Calculated properties

| crystal | space group | case | theory | result |
|---|---|---|---|---|
| Cd2HgTe3 | I-4m2 | -2.4% biaxial strain in the (001) plane | WC | lowest zone-centre optic mode frequency (negative when imaginary) 25.29 cm^-1 |
| L12-ordered Pt3Ni | - | - | MACE-MPA-0 (machine-learned potential) | G_Hill 75.51 GPa; E_Hill 205.0 GPa; elastic stiffness c11 311.6 GPa; elastic stiffness c12 204.6 GPa; elastic stiffness c44 95.11 GPa; ν_VRH 0.358 |